First-principles data

Task: estimate the DFT (r2SCAN) result for O on N's site next to interstitial H in BN (F-43m).
Answer: metastable double donor level (2+/+) above Ev 2.14 eV and metastable donor level (+/0) above Ev 1.71 eV

Q: What does DFT (r2SCAN) give for a pair made of N substituting for O and a vacancy on the O sublattice in InGaZnO₄ (P2/m, monoclinic) (ordered arrangement of the alloy atoms) (remark: the host may rearrange around N_O–v_O(+4); N_O–v_O(+4) may not be converged)?
A: The metastable transition level (5+/4+) above Ev is -0.73 eV and the metastable transition level (4+/3+) above Ev is 0.17 eV.

Q: What does hybrid DFT (HSE06) give for a pair made of Hf substituting for Y and a H interstitial in cubic Y₂O₃ (Ia3̄, cubic)?
A: The metastable double donor level (2+/+) above Ev is 4.86 eV, the metastable double donor level (2+/+) below Ec is 0.79 eV, the metastable donor level (+/0) above Ev is 1.48 eV and the metastable donor level (+/0) below Ec is 4.18 eV.

Q: What does hybrid DFT (HSE06) give for a pair made of C substituting for N and C substituting for N in 2H-AlN?
A: The metastable double donor level (2+/+) above Ev is 1.52 eV, the metastable double donor level (2+/+) below Ec is 4.08 eV, the metastable donor level (+/0) above Ev is 1.39 eV and the metastable donor level (+/0) below Ec is 4.21 eV.

Q: What does DFT (r2SCAN) give for Al on Hf's site next to Sc on Hf's site in monoclinic HfO2 (P21/c)?
A: The metastable double acceptor level (-/2-) above Ev is 0.55 eV.

Q: What does DFT (r2SCAN) give for a pair made of Ge substituting for Al and Zn substituting for Al in α-Al₂O₃ (R3̄c, rhombohedral) (remark: some electrons of Ge_Al–Zn_Al(-4) may be the host's own; Ge_Al–Zn_Al(-4) may not be converged)?
A: The metastable transition level (3-/4-) above Ev is 7.37 eV.

Task: estimate the DFT (r2SCAN) result for a pair made of Mg substituting for Zr and a vacancy on the O sublattice in monoclinic ZrO₂ (P2₁/c, monoclinic) (remark: the host may rearrange around Mg_Zr–v_O(+2)).
Answer: metastable double donor level (2+/+) above Ev 0.44 eV

Task: estimate the DFT (r2SCAN) result for a pair made of P substituting for Si and a vacancy on the Si sublattice in hafnon (HfSiO₄) (remark: P_Si–v_Si can rearrange into a lower defect).
Answer: metastable acceptor level (0/-) above Ev 2.16 eV and metastable double acceptor level (-/2-) above Ev 1.68 eV

Task: estimate the DFT (r2SCAN) result for a pair made of Al substituting for Hf and a H interstitial in ordered Hf₀.₅Zr₀.₅O₂ (Pc, monoclinic) (ordered arrangement of the alloy atoms).
Answer: metastable acceptor level (0/-) above Ev 4.60 eV and metastable double acceptor level (-/2-) above Ev 2.55 eV

Task: estimate the DFT (r2SCAN) result for a pair made of C substituting for N and Cd substituting for Ga in hexagonal GaN.
Answer: metastable triple donor level (3+/2+) above Ev -0.20 eV, metastable double donor level (2+/+) above Ev 0.95 eV, metastable donor level (+/0) above Ev -0.07 eV and metastable acceptor level (0/-) above Ev 0.38 eV

Task: estimate the hybrid DFT (HSE06) result for a pair made of Sr substituting for La and Sr substituting for La in hexagonal La₂O₃ (remark: the host may rearrange around Sr_La–Sr_La(0)).
Answer: metastable acceptor level (0/-) above Ev 1.70 eV and metastable acceptor level (0/-) below Ec 3.61 eV

Task: estimate the DFT (r2SCAN) result for a pair made of Ga substituting for Cd and In substituting for Cd in zinc-blende CdTe.
Answer: metastable double donor level (2+/+) above Ev 1.08 eV and metastable donor level (+/0) above Ev 1.07 eV

Q: What does DFT (r2SCAN) give for a pair made of B substituting for Si and a H interstitial in sinoite (Si₂N₂O) (remark: B_Si–H_i(-2) is lower with its parts further apart)?
A: The metastable double acceptor level (-/2-) above Ev is 3.32 eV.

Task: estimate the hybrid DFT (HSE06) result for a pair made of Se substituting for P and a vacancy on the P sublattice in ZB InP.
Answer: metastable double donor level (2+/+) above Ev 0.95 eV and metastable double donor level (2+/+) below Ec 0.40 eV

Q: What does DFT (r2SCAN) give for a pair made of N substituting for O and N substituting for O in anatase TiO₂ (I4₁/amd, tetragonal) (remark: a level of N_O–N_O may be missing)?
A: The metastable double acceptor level (-/2-) above Ev is 1.17 eV.

Task: estimate the DFT (r2SCAN) result for a pair made of C substituting for N and a Si-on-N antisite in beta-Si₃N₄ (remark: the host may rearrange around C_N–Si_N(+2)).
Answer: metastable triple donor level (3+/2+) above Ev -0.46 eV and metastable double donor level (2+/+) above Ev 0.16 eV